Simulation summary

Formula & Space group & Functional & Fermi-level density of states [per eV per atom] \\
\hline
Ba-Sr-Ag compound BaSr3Ag & P21/m, monoclinic & DFT (r2SCAN) & 0.99 \\
lithium titanium selenide LiTi3Se6 & P-3m1, trigonal & r2SCAN+rVV10 & 0.44 \\
BaSr2F8 & Immm & DFT (r2SCAN) & 0.63 \\
U-Ru-Ga compound URuGa & P-62m, hexagonal & DFT (r2SCAN) & 0.94 \\